A neutral vacancy on the Sc sublattice (site 2 of 2) in Sc3ZrN4 [Cmmm] (32 atoms per supercell) was studied in r2SCAN meta-GGA, where its mean outward NN displacement Δr around the defect equals 0.133 Å and its maximum atomic displacement in the host lattice equals 0.153 Å.
Within DFT-LDA, the (101) facet of Sc2FeAl4Ge2 [I4/mmm] (7.8 Å thick film) is found to have a density of electronic states g(E) within roughly 0.2 eV on either side of the Fermi level of 0.622 states/eV per atom.